Simulation summary

scandium orthoniobate (space group C2/c)
functional: DFT (PBE)
theoretical density: 4.960 g/cm3
mean NN distance: 1.936 Å
unit-cell parameter a: 6.866 Å
b-axis length: 10.71 Å
unit cell dimension c: 4.979 Å
β (conventional cell): 132.4 °

Cs<sub>2</sub>SiCl<sub>5</sub>F (space group I4mm)
functional: DFT (PBEsol)
formation enthalpy: -1.91 eV per atom

Ga<sub>5</sub>AlAs<sub>6</sub> (space group Pm), v<sub>Ga</sub><sup>0</sup> (site 1 of 5), 24-atom cell
functional: r2SCAN meta-GGA
average outward movement of the atoms coordinating the defect site: -0.118 Å
max. displacement of host atoms: 0.173 Å

Ni3Ti-type TiPd<sub>3</sub>, (0001) face, 6.8 Å film
functional: DFT (PBE)
mean density of states in a window of roughly ±0.2 eV centred on E<sub>F</sub>: 0.496 states/eV per atom